Q: What does HSE06 hybrid DFT give for orthorhombic BaV6O11 (Cmcm, No. 63)?
A: The calculated band gap is 1.42 eV.

Task: estimate the r²SCAN+rVV10 result for Tl2AuInBr6 (P1).
Answer: mean electron mass 0.54 electron masses

Task: estimate the r2SCAN meta-GGA result for monoclinic NiRu3As8 (P2/m, No. 10).
Answer: absorption of a small sphere in water (400 to 700 nm) 6.1 μm²/μm³ and absorption of a small sphere in water (700 to 1350 nm) 2.8 μm²/μm³

Q: What does r²SCAN+U give for CoVAsO6 (P-31c)?
A: The field gradient Vzz (O) is 7.14 ×10²¹ V/m², the field gradient's asymmetry (O) is 0.85, the quadrupole coupling size (O) is 4.42 MHz and the highest NQR line (O) is 1.20 MHz.